| Formula | System | Functional | Remark | Result |
|---|---|---|---|---|
| a-InGaZnO$_4$ (cooling rate 270 K/ps) | Ga atom (bonded to 4 O; 3.75 Å from the defect) at an O vacancy (charge +2; the missing O was bonded to 3 In and 1 Ga; nearest metals In at 2.0 Å, In at 2.2 Å, Ga at 2.8 Å, In at 2.8 Å and In at 3.5 Å) | LAK on r2SCAN geometries | such values missed their lab check; a learned potential made the glass; the structure isn't a minimum in HSE06; includes a lasting rearrangement of the glass | quadrupole coupling C_Q of ⁷¹Ga -8.8 MHz |
| amorphous oxide with a metal composition of In:Ga:Zn = 1:3:2 | Ga atom (with a share of the trapped electrons; neighbours O at 1.89, 1.90 and 1.99 Å; nearest metal Ga at 2.45 Å; 3.46 Å from the defect) at interstitial H (charge -1; as a hydroxyl; nearest metals Ga at 2.4 Å, Zn at 2.7 Å, Ga at 2.9 Å, In at 3.1 Å and In at 3.2 Å) | r2SCAN | such values missed their lab check; a learned potential made the glass; metals trap two of the electrons, and in HSE06 such forms are almost never as stable as charge +1; includes a lasting rearrangement of the glass | quadrupole coupling C_Q of ⁷¹Ga 31.9 MHz; field-gradient asymmetry η 0.82 |